[r²SCAN] Mo_Ru at the Σ3 (112)[11̄0] STGB in CsCl-type RuAl, most stable site, one solute atom per 0.87 nm² (remark: the host has moments that may be an artifact): shortest Mo-Ru distance from the solute = 2.35 Å, shortest Mo-Al distance from the solute = 2.61 Å, Bader charge of the Mo solute = -0.06 e, Voronoi volume of the Mo solute = 14.4 Å³